Simulation summary

A gain peak (mostly the O-H stretch of OH bonded to Si) in the infrared difference spectrum (after less before, reacting groups only, field normal to the surface, 20 cm-1 line width) of the step O-HfCl3* + HCOOH → O-HfCl2(O2CH)* + HCl (earlier: HfCl4 binds at O-H and loses Cl as HCl) on (101) surface of α-cristobalite SiO2 with 4.9 Q³ silanols/nm² (simulation cell of 1.6 nm²) was studied in r2SCAN+rVV10 (remark: such values missed their lab check in r2SCAN+rVV10; the product may have lower forms), where its harmonic normal-mode frequency equals 3822 cm^-1.